## RbK2H2F in I4/mmm, no. 139
LAK results
harmonic mean of the directional hole effective masses: 1.476 mₑ

## ScInAl2O6 in P-3m1, no. 164
r2SCAN meta-GGA results
harmonic mean of the directional hole effective masses: 1.589 mₑ

## Zn2Cd2STe3 in C2, no. 5
DFT (PBEsol) results
harmonic mean of the directional hole effective masses: 0.177 mₑ
G_H: 19.65 GPa
aggregate Young's modulus Y (VRH): 52.17 GPa
Γ-point frequency of the computational cell's topmost phonon branch: 287.3 cm⁻¹
Zn4STe3–Cd4STe3 mixing energy (I-42m endmembers as reference): 2.811 meV atom⁻¹
ν (Hill average): 0.327

## AlSiTe3 in C2/m, no. 12
r²SCAN+SOC results
harmonic mean of the directional hole effective masses: 0.317 mₑ

## AgCaYF6 in P3, no. 143
WC results
remark: doubtful
harmonic mean of the directional hole effective masses: 6.177 mₑ

## LiScSe2 in P-3m1
r2SCAN meta-GGA results
harmonic mean of the directional hole effective masses: 0.394 mₑ

## Y6TeS12 in R-3, no. 148
HSE06 hybrid DFT results
remark: doubtful
harmonic mean of the directional hole effective masses: 2.477 mₑ

## YAlO3 in Pmc21
DFT (PBEsol) results
remark: doubtful
harmonic mean of the directional hole effective masses: 0.946 mₑ

## CdSn2Br6 in C2/m, no. 12
rVV10 results
harmonic mean of the directional hole effective masses: 0.734 mₑ
G_H: 9.65 GPa
aggregate Young's modulus Y (VRH): 25.21 GPa
Γ-point frequency of the computational cell's topmost phonon branch: 153.2 cm⁻¹
ν (Hill average): 0.306

## Al2CS in I-42d, no. 122
OFR2 results
remark: doubtful
harmonic mean of the directional hole effective masses: 0.503 mₑ

## ScSn3C3N in Pm, no. 6
DFT-LDA results
harmonic mean of the directional hole effective masses: 0.395 mₑ

## SrCaAuBi in F-43m
BEEF-vdW results
harmonic mean of the directional hole effective masses: 0.162 mₑ
G_H: 19.14 GPa
aggregate Young's modulus Y (VRH): 48.49 GPa
c11: 77.29 GPa
c12: 13.29 GPa

## InGaAl3P5 in Imm2, no. 44
optB88-vdW results
harmonic mean of the directional hole effective masses: 0.300 mₑ

## Cs2Na2SeIBr in I4mm, no. 107
DFT-LDA results
remark: doubtful: it relaxed to a cell whose proportions differ from the given one's by over 8%
harmonic mean of the directional hole effective masses: 1.903 mₑ

## ordered Ba0.5Sr0.5O2 in Cmmm, no. 65
DFT-LDA results
harmonic mean of the directional hole effective masses: 2.394 mₑ

## sodium hydroselenide in Amm2, no. 38
AK13 results
remark: doubtful
harmonic mean of the directional hole effective masses: 1.314 mₑ

## Mg2CuInSe4 in I-42m, no. 121
TASK results
remark: doubtful
harmonic mean of the directional hole effective masses: 0.776 mₑ

## Al4PAsSb2 in I-4
r²SCAN+D3(BJ) results
harmonic mean of the directional hole effective masses: 0.301 mₑ

## Bi2Te2O7 in C2/m, no. 12
r2SCAN meta-GGA results
remark: doubtful
harmonic mean of the directional hole effective masses: 1.492 mₑ

## Cs2Be2Br5Cl in Cm, no. 8
DFT (PBEsol) results
harmonic mean of the directional hole effective masses: 1.713 mₑ
Γ-point frequency of the computational cell's topmost phonon branch: 544.4 cm⁻¹
CsBeCl3–CsBeBr3 mixing energy (Cmc21 endmembers as reference): 0.902 meV atom⁻¹

## aluminum orthoniobate in Cmmm, no. 65
r²SCAN+D3(BJ) results
harmonic mean of the directional hole effective masses: 1.634 mₑ
relative total energy (I-4m2 phase taken as zero): -29.68 meV atom⁻¹

## Ba3Mg3AsP2H3 in R3, no. 146
r2SCAN meta-GGA results
harmonic mean of the directional hole effective masses: 0.636 mₑ

## SnSc2Te4 in R-3m, no. 166
MGGAC results
harmonic mean of the directional hole effective masses: 0.526 mₑ

## LuHOSe in P21/m, no. 11
r²SCAN+D3(BJ) results
remark: doubtful
harmonic mean of the directional hole effective masses: 0.765 mₑ

## La2SnSe4 in C2/m, no. 12
r2SCAN meta-GGA results
harmonic mean of the directional hole effective masses: 0.825 mₑ

## LiYTe2 in P3m1, no. 156
DFT (PBEsol) results
harmonic mean of the directional hole effective masses: 0.331 mₑ
G_H: 7.35 GPa
aggregate Young's modulus Y (VRH): 20.42 GPa
c11: 61.19 GPa
c12: 19.83 GPa

## NaHgBiS4 in I-4
r2SCAN meta-GGA results
harmonic mean of the directional hole effective masses: 0.895 mₑ

## BaMg7O8 in P-6m2, no. 187
PBEsol+D3 results
harmonic mean of the directional hole effective masses: 1.284 mₑ

## FrCsAgGaF6 in F-43m
DFT (PBEsol) results
remark: doubtful
harmonic mean of the directional hole effective masses: 2.226 mₑ

## CsScO2 in P4/nmm, no. 129
DFT (PBEsol) results
harmonic mean of the directional hole effective masses: 2.371 mₑ
G_H: 24.97 GPa
aggregate Young's modulus Y (VRH): 63.66 GPa
c11: 100.6 GPa
c12: 60.74 GPa

## GaAl2N2P in Cm, no. 8
r2SCAN meta-GGA results
harmonic mean of the directional hole effective masses: 0.391 mₑ

## Cs2Mg2PBi in P4mm, no. 99
r²SCAN+D4 results
harmonic mean of the directional hole effective masses: 0.553 mₑ